Computed values

F segregated at the Σ3 (112)[1-10] symmetric tilt grain boundary in fcc Al, solute in its most stable interstitial site, area per solute 0.78 nm²; DFT-r2SCAN (remark: this method missed its lab check); solute binding energy relative to a substitutional site in bulk Al, negative if bound: -0.50 eV